DFT results

PBEsol predicts that cubic lead zirconium oxide has a computed Eg of 2.35 eV.